First-principles data

Q: What does r2SCANh give for orthorhombic CsRbMg4Hg4As6 [No. 69] (remark: doubtful: it includes the strain energy of another functional's geometry)?
A: The alloy formation enthalpy from the Pmmm parent compounds CsMg2Hg2As3 and RbMg2Hg2As3 is 0.902 meV/atom.